Simulation summary

With optB88-vdW, we obtain for Ti<sub>3</sub>Ir<sub>2</sub>CoAl<sub>3</sub> in P-62m, No. 189 a ΔH<sub>f</sub> of -0.79 eV/atom.
Calculations on MgMn<sub>3</sub>STe<sub>3</sub> in Amm2, No. 38 with DFT-HSE06 (remark: not the ground state) yield an average volume per atom of 30.2 Å3/atom.
With OFR2, we obtain for SrSi in Pnma, No. 62 a computed electronic band gap of 0.00 eV.
With DFT-r2SCAN, we obtain for Au in Fm-3m (+1.5% uniaxial strain along [111], other dimensions held) a phonon-limited basal-plane resistivity at 300 K of 3.170 micro-ohm cm, a phonon-limited electrical resistivity ρ<sub>c</sub> at 300 K of 3.339 micro-ohm cm, a total EPC strength λ of 0.232 and an electronic mean free path at T = 300 K of 27.63 nm. When unstrained Au (Fm-3m) is measured, the electron–phonon coupling constant is 0.13 (femtosecond pump-probe reflectivity). When unstrained Au (fcc, Fm-3m) is measured, the resistivity is 2.2 μΩ cm (300 K) and the resistivity is 2.3 μΩ cm (293 K).
Calculations on ordered Zr<sub>0.25</sub>Hf<sub>0.75</sub>N in I4/mmm, No. 139 with DFT-HSE06 (remark: doubtful: it includes the strain energy of another functional's geometry) yield a ΔH<sub>f</sub> of -1.79 eV/atom.
With DFT-PBEsol, we obtain for ZrVGa in I4/mmm, No. 139 a bulk modulus of 145 GPa.
With DFT-r2SCAN, we obtain for Sr<sub>4</sub>SnPbO<sub>8</sub> in C2/m, No. 12 (remark: without LO-TO splitting) a maximum zone-center phonon frequency (no LO-TO splitting) of 704 cm^-1.
With DFT-r2SCAN, we obtain for LaAg<sub>3</sub>AuIn in R3m, No. 160 a ρ<sub>calc</sub> of 10.13 g/cc, a ⟨d<sub>NN</sub>⟩ of 2.959 Å, a cell length a of 5.612 Å, a cell length c of 13.96 Å, a mean interatomic distance between silver and its 6 nearest neighbouring atoms of 2.815 Å and a mean interatomic distance between gold and its 6 nearest neighbouring atoms of 2.834 Å.